Calculated properties

GeSi3 (Pmm2), Ga substituting for Si (site 6 of 6), 11.1% Ga
functional: PBEsol
remark: doubtful
mean distance from the doped site to its 4 nearest neighbours: 2.414 Å
change in volume per atom: 1.256 %